Simulation summary

According to SevenNet-l3i5 (machine-learned potential), Zr4Te3Se (I4mm) has a volume of 26 A^3/atom.

According to PBEsol, KRbAl$_2$S$_4$ (potassium rubidium aluminum sulfide) (Pm, no. 6) has a volume of 30 A^3/atom.

According to PET-OMat-S (machine-learned potential), Ga$_2$NP (P3m1, no. 156) has a volume of 16 A^3/atom.

At the r2SCAN level, the Nb-Au compound Nb$_2$Au$_3$ (Fmmm, no. 69) shows a volume of 17 A^3/atom.